First-principles data

[r²SCAN] Cd7S3Se2Te2 (space group Imm2), Br-for-Te substitution (Br_{Te}), site fraction 1/4: energy of substitution = 0.31 eV